First-principles data

DFT-HSE06 gives monoclinic SrCo2(HAsO4)(AsO4)(OH)·H2O in P2_1/c a theoretical band gap of 4.2 eV.
DFT-HSE06 predicts that orthorhombic C12H14Cl2N2 in Pnnm has a theoretical band gap of 2.9 eV.
DFT-HSE06 predicts that orthorhombic tristrontium diantimonide in Pnma has a theoretical band gap of 1.4 eV.
DFT-HSE06 gives Na2CrH5 in Pnma a theoretical band gap of 4.7 eV.